Simulation summary

Crystal & Space group & Functional & Result \\
\hline
PbAm$_2$O$_2$ & I4/mmm, tetragonal & r2SCAN & resistivity × MFP, worst axis 226 ×10⁻¹⁶ Ω m²; current spin polarization -54 % \\
Mn$_2$Au$_8$Zn & C2/m, monoclinic & r2SCAN & resistivity × MFP, worst axis 21.6 ×10⁻¹⁶ Ω m² \\
LaCu$_2$InSn & P4/nmm, tetragonal & r2SCAN & resistivity × MFP, worst axis 21.6 ×10⁻¹⁶ Ω m² \\
Sc3Pd2Zn4 & C2/m & r2SCAN & resistivity × MFP, worst axis 30.7 ×10⁻¹⁶ Ω m² \\
Mg$_3$AgZn$_2$ & Cmmm, orthorhombic & r2SCAN & resistivity × MFP, worst axis 10.9 ×10⁻¹⁶ Ω m² \\
Zr$_3$Co$_8$Zn & R3m, rhombohedral & r2SCAN & resistivity × MFP, worst axis 17.3 ×10⁻¹⁶ Ω m²; current spin polarization 64 % \\
V$_2$RhPt & P4/mmm, tetragonal & r2SCAN & resistivity × MFP, worst axis 9.84 ×10⁻¹⁶ Ω m² \\
Co$_4$Ir$_3$ & Immm, orthorhombic & r2SCAN & resistivity × MFP, worst axis 28.1 ×10⁻¹⁶ Ω m² \\
CoZr$_4$S$_8$ & C2/m, monoclinic & r2SCAN & resistivity × MFP, worst axis 120 ×10⁻¹⁶ Ω m²; current spin polarization -16 % \\
ZrCoPt$_2$ & P4/mmm, tetragonal & r2SCAN & resistivity × MFP, worst axis 60.0 ×10⁻¹⁶ Ω m² \\
MoAl$_4$ & Cm, monoclinic & r2SCAN & resistivity × MFP, worst axis 71.3 ×10⁻¹⁶ Ω m² \\
CoRhAl$_2$ & P4/mmm, tetragonal & r2SCAN & resistivity × MFP, worst axis 29.3 ×10⁻¹⁶ Ω m² \\